Computed values

Q: What does DFT (PBEsol) give for ScAgZn4 in P63mc (remark: doubtful)?
A: The ScZn<sub>2</sub>–AgZn<sub>2</sub> mixing energy (P63/mmc endmembers as reference) is -16.35 meV per atom.